Simulation summary

MnGe3S4 [Pmmm, no. 47] by GGA-PBEsol (remark: not the ground state) => largest local spin magnetic moment μ_spin 4.226 Bohr magnetons
MgV2O5 [Cmcm, no. 63], ε = +2.4% along [001], all other strain components zero by vdW-DF-cx => largest local spin magnetic moment μ_spin 0.994 Bohr magnetons
Sc5MnPd4 [P4/mmm, no. 123], antiferromagnetic order between adjacent (110) planes by MS0 (remark: doubtful) => largest local spin magnetic moment μ_spin 1.684 Bohr magnetons
CoGeF4 [C2/c, no. 15], pressure: 3 GPa by r2SCAN meta-GGA => largest local spin magnetic moment μ_spin 2.663 Bohr magnetons
Ag2MoBr6 [R-3, no. 148], ε = +1% along [11-20], all other strain components zero by HSE06 hybrid DFT => largest local spin magnetic moment μ_spin 1.852 Bohr magnetons
Ca2CuF8 [C2/m, no. 12] by HSE06 hybrid DFT => largest local spin magnetic moment μ_spin 0.567 Bohr magnetons
CrAs2 [Pnn2], at 10 GPa by N12 => largest local spin magnetic moment μ_spin 1.596 Bohr magnetons
CsTiSe2 [C2/c] by HSE06 hybrid DFT => largest local spin magnetic moment μ_spin 0.900 Bohr magnetons
MnMoO4 [C2/c, no. 15], constrained to the CuMoO4 lattice by HSE06 hybrid DFT => largest local spin magnetic moment μ_spin 4.175 Bohr magnetons
Ca2CuWO6 [C2/m, no. 12], constrained to the Sr2CuWO6 lattice by GGA-PBEsol => largest local spin magnetic moment μ_spin 0.582 Bohr magnetons
FeZn6 [Fm-3m, no. 225], (111) in-plane biaxial strain of +3%, no out-of-plane cell relaxation by GGA-PBEsol (remark: doubtful) => largest local spin magnetic moment μ_spin 1.492 Bohr magnetons
FeSi [P63/mmc, no. 194], wurtzite starting geometry by HSE06 hybrid DFT => largest local spin magnetic moment μ_spin 2.477 Bohr magnetons
K2MnI6 [Fm-3m, no. 225] by vdW-DF2 => largest local spin magnetic moment μ_spin 3.341 Bohr magnetons
NiGeF4 [C2/c, no. 15] by r2SCAN meta-GGA => largest local spin magnetic moment μ_spin 1.750 Bohr magnetons
Pb3NiO4 [R-3c, no. 167] by HSEsol => largest local spin magnetic moment μ_spin 1.495 Bohr magnetons
MnSn2O2Cl2 [C2/m, no. 12], spiral magnetic structure, 120° turn angle by B3LYP => largest local spin magnetic moment μ_spin 4.505 Bohr magnetons, relative total energy (ferromagnetic start = 0) -10.70 meV per Mn atom
Ag2MnWO6 [R3, no. 146] by LDA+U => largest local spin magnetic moment μ_spin 3.067 Bohr magnetons
Cu2MnO2F [P-1, no. 2] by PBE+U => largest local spin magnetic moment μ_spin 4.500 Bohr magnetons
Ba2IrZnO6 [Fm-3m, no. 225] by MS1 => largest local spin magnetic moment μ_spin 1.504 Bohr magnetons
V4Cu5O12 [C2/c] by HSE06 hybrid DFT (remark: doubtful) => largest local spin magnetic moment μ_spin 1.110 Bohr magnetons
Sr2FeTaO6 [P4/mmm, no. 123], (001) in-plane biaxial strain of +3%, no out-of-plane cell relaxation by N12-SX => largest local spin magnetic moment μ_spin 4.145 Bohr magnetons
BaNdV2O5 [P4/mmm], on the lattice of BaNdMn2O5 by GGA-PBEsol => largest local spin magnetic moment μ_spin 2.963 Bohr magnetons
CrGe2F6 [P-1, no. 2] by rev-vdW-DF2 => largest local spin magnetic moment μ_spin 3.671 Bohr magnetons
InMnVF6 [P312, no. 149], uniaxial [11-20] strain of -3.6% by HSE06 hybrid DFT => largest local spin magnetic moment μ_spin 4.643 Bohr magnetons